DFT results

## TaGaO₂ (space group R3̄m)
MACE-MPA-0 (machine-learned potential) results
bulk modulus B0: 77 GPa

## Ni₂Ge (space group P6₃/mmc), uniaxially strained by +1.6% along [112̄0]
DFT (r2SCAN) results
mean density of states in a window of roughly ±0.2 eV centred on EF: 0.586 states/eV per atom
strain energy: 1.385 meV per atom
longitudinal stress in uniaxial tension (+) or compression (−): 2.481 GPa

## S (space group Pnnm), at 3 GPa
r2SCAN+D3(BJ) results
distance from sulfur to the furthest atom in its first coordination sphere: 2.046 Å
volume strain εV: -14.58 %

## Fe₄CoMn₃ (space group P4/mmm)
DFT (PBEsol) results
remark: doubtful
net spin moment: 0.4 Bohr magnetons per atom

## NaBrF₂ (space group R3̄m)
DFT (r2SCAN) results
remark: doubtful: two programs disagree under PBEsol
real refractive index (193 nm): 2.562
extinction coefficient k at 193 nm: 1.733

## LaPdAl (space group Pnma)
PET-OMat-S (machine-learned potential) results
mean atomic volume: 22 Å3/atom

## ordered Ca₂Cu₂Te₀.₅S₀.₅Se₂ (space group P1̄)
MACE-MPA-0 (machine-learned potential) results
bulk modulus B0: 47 GPa

## NaAgTa₂N₄ (space group P1)
DFT (r2SCAN) results
formation enthalpy: -0.8 eV atom⁻¹

## TiTa₂Ge₆ (space group C222)
BEEF-vdW results
formation enthalpy: -0.2 eV atom⁻¹

## Ir₂Cu₃Al₃ (space group P3m1), ε_biax = +1.5% in the (0001) plane, all other strains zero
DFT (PBEsol) results
remark: doubtful
mean in-plane stress (negative in compression): 5.788 GPa

## Pd₂AgCu₃ (space group P4/mmm)
r2SCAN+D3(BJ) results
calculated bandgap: 0.0 eV

## ordered Hf₀.₅Zr₀.₅S₁.₇₅Se₀.₂₅ (space group P3m1), uniaxially strained by +2% along [0001]
r2SCAN+D3(BJ) results
hole effective mass mh* harmonically averaged over directions: 0.332 m₀
strain energy: 0.798 meV per atom
longitudinal stress in uniaxial tension (+) or compression (−): 0.638 GPa

## AuCdGa₂ (space group Cmcm)
DFT (r2SCAN) results
mean atomic volume: 19 Å3/atom

## ordered Rb₀.₈K₀.₂H (space group R3̄m)
vdW-DF2 results
remark: doubtful
CBM effective mass: 0.50 m₀

## MnMoO4 (space group C2/c)
DFT-LDA results
remark: not the ground state
net spin moment: 0.8 Bohr magnetons per atom

## CaSc2O4 (space group Pnma), +4.5% uniaxial strain along [010]
hybrid DFT (HSE06) results
calculated bandgap: 5.2 eV

## ordered LaAs₀.₅Sb₀.₅ (space group R3̄m)
DFT (PBEsol) results
mean atomic volume: 31 Å3/atom

## In₄GaAlN₃As₃ (space group Cm), under 10 GPa pressure
DFT (PBEsol) results
mean atomic volume: 18 Å3/atom

## MnAu₄Mg₃ (space group I4/mmm), +2.25% biaxial strain parallel to (001)
MS-PBEl results
calculated bandgap: 0.0 eV

## Co4NiCu5 (space group Cm), +1.2% biaxial strain in the (100) plane
DFT (PBEsol) results
mean density of states in a window of roughly ±0.2 eV centred on EF: 1.022 states/eV per atom
spin polarisation near the Fermi level: -62.46 %
max. atomic spin moment ms: 1.597 μB
strain energy: 2.874 meV per atom
mean in-plane stress (negative in compression): 3.620 GPa

## ordered Rb₀.₅K₂Li₀.₅As (space group R3̄m)
DFT (PBEsol) results
mean atomic volume: 32 Å3/atom

## Re₃VS₄Te₄ (space group R3m), lattice fixed to that of Re₃SnS₄Te₄
DFT (r2SCAN) results
mean density of states in a window of roughly ±0.4 eV centred on EF: 0.256 states/eV per atom

## ordered Ga₀.₅Al₀.₅N (space group Cm), +1.5% biaxial strain parallel to (100)
HSE06@PBE results
calculated bandgap: 4.0 eV

## MnAl₂TiO₆ (space group R3), +1% biaxial strain parallel to (0001)
LC-ωPBE results
remark: not the ground state
calculated bandgap: 8.8 eV

## MgPt₂Ga (space group Fm3̄m)
WC results
mean atomic volume: 15 Å3/atom

## Cs₂SnCl₂At₂ (space group I4/mmm), under 2 GPa pressure
DFT (r2SCAN) results
mean atomic volume: 40 Å3/atom

## BaPbHfNbO₆ (space group P4/nmm)
vdW-DF-cx results
remark: doubtful: the average over energy may be far from the value at the Fermi level itself, and can even change the other way
mean density of states in a window of roughly ±0.4 eV centred on EF: 0.323 states/eV per atom

## RbCrVCl₆ (space group P3̄1c)
TASK results
max. atomic spin moment ms: 3.344 μB

## ordered Mg₀.₇₅Zn₀.₂₅O (space group Pmmm), +2% biaxial strain parallel to (100)
rSCAN results
calculated bandgap: 3.6 eV

## NaGaTe2 (space group P-4m2)
DFT (PBEsol) results
median photon energy of the optical transitions: 3.970 eV

## VTi₂Si₃C₆ (space group P3m1)
optB88-vdW results
mean density of states in a window of roughly ±0.4 eV centred on EF: 0.307 states/eV per atom

## SnHgSe₂ (space group P4/mmm)
DFT-LDA results
mean density of states in a window of roughly ±0.2 eV centred on EF: 0.254 states/eV per atom
⟨vF⟩: 7.937 10⁵ m/s